Computed values

Task: estimate the PET-OMAD-S (machine-learned potential) result for AsGa<sub>2</sub>In<sub>2</sub>N<sub>3</sub> (Pmm2, #25) ((010)-plane biaxial strain: +3.6%).
Answer: average volume per atom 16.4 Å³ per atom

Q: What does hybrid DFT (HSE06) give for SiO2 (P21/c) (-1.5% biaxial strain in the (100) plane)?
A: The calculated band gap is 7.49 eV.
In the lab, unstrained SiO2 (quartz, P3121) shows a band gap of 9.0 eV (approximate).

Task: estimate the DFT (r2SCAN) result for As<sub>2</sub>CoLaNi (I-4m2, #119) (ε = -3% along [001], all other strain components zero) (remark: doubtful: it relaxed to a cell whose proportions differ from the given one's by over 8%).
Answer: lowest zone-center optical phonon frequency (negative if imaginary) 108.8 1/cm

Task: estimate the DFT (LDA) result for Bi<sub>5</sub>Ga<sub>3</sub>In<sub>2</sub> (I-4m2, #119).
Answer: electronic density of states near the Fermi level (within about 0.2 eV) 0.099 states/eV per atom

Q: What does r2SCANh give for Ca2Ta2O7 (Fd-3m)?
A: The calculated band gap is 3.56 eV.

Q: What does GFN1-xTB (tight binding) give for GeSi<sub>5</sub> (I-4m2, #119) (under uniaxial strain of -2.4% in the [001] direction)?
A: The ΔE vs. the undeformed cell is 3.340 meV atom⁻¹ and the uniaxial normal stress (compression negative) is -1.951 GPa.

Task: estimate the DFT (r2SCAN) result for Co<sub>4</sub>GeSi (Imma, #74).
Answer: electronic density of states near the Fermi level (within about 0.4 eV) 0.731 states/eV per atom, DOS spin polarization near E<sub>F</sub> -60.59 % and largest local magnetic moment (spin contribution) 1.369 Bohr magnetons

Task: estimate the r2SCAN+rVV10 result for CaCu<sub>2</sub>Pt (R3m, #160) (in the CaNiCu<sub>2</sub> lattice).
Answer: electronic density of states near the Fermi level (within about 0.2 eV) 0.373 states/eV per atom and average v<sub>F</sub> 6.177 10⁵ m/s